Simulation summary

When Au2BrCs3 (space group Immm) is calculated with r²SCAN+D3(BJ) (remark: doubtful: it includes the strain energy of another functional's geometry), the formation energy is -0.9 eV/atom.

We ran SCAN+rVV10 on V2GaN (space group P63/mmc) (remark: doubtful: it includes the strain energy of another functional's geometry) and found that its formation energy is -0.9 eV/atom.

We ran HSE06 hybrid DFT on HgNa2SeSiTe3 (space group Cm) and found that its formation energy is -0.6 eV/atom.

We ran DFT (PBEsol) on AsPTaV (space group Imm2) and found that its formation energy is -0.8 eV/atom.

When MnNb2O6 (space group C2/m) is calculated with WC (remark: doubtful: it includes the strain energy of another functional's geometry), the formation energy is -2.5 eV/atom.

We ran PET-OMat-S (machine-learned potential) on BaCa2LiSr (space group P4/mmm) and found that its formation energy is 0.1 eV/atom.

We ran MACE-MPA-0 (machine-learned potential) on C6Co3Lu2Sc (space group C2) and found that its formation energy is -0.4 eV/atom.

When LiZr3 (space group Pmmn) is calculated with MS-PBEl (remark: doubtful: it includes the strain energy of another functional's geometry), the formation energy is 0.2 eV/atom.

We ran HSE06 hybrid DFT on Al3RhRu4Ti2 (space group P4mm) (remark: doubtful: it includes the strain energy of another functional's geometry) and found that its formation energy is -1.0 eV/atom.

We ran optB88-vdW on AuBrClINa4 (space group P2/m) and found that its formation energy is -1.4 eV/atom.

When Ag2CuIn (space group P4/mmm) is calculated with r2SCAN meta-GGA, the formation energy is 0.0 eV/atom.

When GeRb2Te4Zn (space group I-42m) is calculated with HSE06 hybrid DFT, the formation energy is -0.7 eV/atom.

We ran DFT (PBEsol) on AgBaO4 (space group P-1) (remark: doubtful: it relaxed to a cell whose proportions differ from the given one's by over 8%) and found that its formation energy is -1.0 eV/atom.

When NSnYZn2 (space group P4/mmm) is calculated with HSE06 hybrid DFT (remark: doubtful: it includes the strain energy of another functional's geometry), the formation energy is -0.3 eV/atom.

When monoclinic BaBiO3 (space group C2/m) is calculated with BLYP (remark: doubtful: it includes the strain energy of another functional's geometry), the formation energy is -1.8 eV/atom.

When Br6IrLiRb2 (space group P-3m1) is calculated with rSCAN (remark: doubtful: it includes the strain energy of another functional's geometry), the formation energy is -1.4 eV/atom.